DFT results

Task: estimate the PBEsol ΔSCF on r²SCAN geometries result for an Al atom (bonded to 12 Ti at 2.84 to 3.14 Å; 4.1 Å into the electrode from the electrode's outer plane) in a stack of amorphous HfO<sub>2</sub> capacitor with Ti<sub>3</sub>AlC(001) electrodes (remark: atoms' shifts narrowly missed their lab check; one small model of the interface; the stack's own moments are left out).
Answer: BE(Al 2p) from the Fermi level after calibration against a single measured line 72.45 eV

Task: estimate the r²SCAN ΔSCF result for an Al atom (bonded to 5 O at 1.76 to 2.13 Å; 4.0 Å into the amorphous Al2O3 from the electrode's outer plane) in a stack of amorphous Al<sub>2</sub>O<sub>3</sub> capacitor with TiN(001) electrodes (remark: atoms' shifts narrowly missed their lab check; one small model of the interface; the stack has a lower, rebuilt form; the oxide's binding energies are probably too high).
Answer: BE(Al 2p) from the Fermi level after calibration against a single measured line 76.04 eV